Calculated properties

## hexagonal LaNiGa (P6₃/mmc, #194)
DFT (LDA) results
density of states within about 0.2 eV of the Fermi level: 0.987 states/eV per atom

## CaNi2Cu4 (I4/mmm), (101) surface, 11.3 Å film
vdW-DF-cx results
density of states within about 0.2 eV of the Fermi level: 0.547 states/eV per atom

## cubic Y₂RhPd (110) (Fm3̄m, #225), 9.7-Å-thick slab
r²SCAN+SOC results
density of states within about 0.2 eV of the Fermi level: 0.553 states/eV per atom

## tetragonal Ti₆CoCu (100) (I4/mmm, #139), 8.4-Å-thick slab
N12 results
density of states within about 0.2 eV of the Fermi level: 1.404 states/eV per atom

## monoclinic Ag₂GaAl₆ (C2/m, #12)
r²SCAN-L results
density of states within about 0.2 eV of the Fermi level: 0.346 states/eV per atom

## tetragonal NbPd₃Zn₂ (110) (P4/mmm, #123), 8.0-Å-thick slab
DFT-HSE06 results
density of states within about 0.2 eV of the Fermi level: 0.394 states/eV per atom

## SrPdAgSi2 (I-4m2), (100) surface, 4.3 Å film
DFT-HSE06 results
density of states within about 0.2 eV of the Fermi level: 0.363 states/eV per atom

## WTi2O6 (P-31m), (10-10) surface, 8.6 Å film
DFT-PBEsol results
density of states within about 0.2 eV of the Fermi level: 0.563 states/eV per atom
spin polarisation near the Fermi level: 22.72 %
largest spin moment on one atom: 0.435 μB

## Pd₂AuCuSn₄, (101̄0) surface slab, approximately 11 Å thick, with Pb on the outermost Sn sites
DFT-HSE06 results
density of states within about 0.2 eV of the Fermi level: 0.398 states/eV per atom

## tetragonal MgLaY (100) (I4mm, #107), 5.6-Å-thick slab
DFT-PBEsol results
density of states within about 0.2 eV of the Fermi level: 1.435 states/eV per atom

## orthorhombic ScAu₃ (001) (Pmmn, #59), 14.9-Å-thick slab
DFT-PBEsol results
density of states within about 0.2 eV of the Fermi level: 0.470 states/eV per atom

## rhombohedral Sc₄Au₂AgGa (112̄0) (R3̄m, #166), 11.9-Å-thick slab
vdW-DF2 results
density of states within about 0.2 eV of the Fermi level: 1.007 states/eV per atom

## CrAu8Ag2 (P-1), (001) surface, 22.7 Å film
DFT-r2SCAN results
remark: not the ground state
density of states within about 0.2 eV of the Fermi level: 0.296 states/eV per atom
spin polarisation near the Fermi level: 12.24 %
largest spin moment on one atom: 3.915 μB

## trigonal Hf₂Ni₃CuAl₂ (112̄0) (P3m1, #156), 4.1-Å-thick slab
DFT-PBEsol results
density of states within about 0.2 eV of the Fermi level: 0.811 states/eV per atom

## orthorhombic Ti₃MoCo₂Si₃ (Amm2, #38)
DFT (LDA) results
density of states within about 0.2 eV of the Fermi level: 0.587 states/eV per atom

## rhombohedral RuRh₂Pd (112̄0) (R3̄m, #166), 4.0-Å-thick slab
DFT-PBEsol results
density of states within about 0.2 eV of the Fermi level: 1.837 states/eV per atom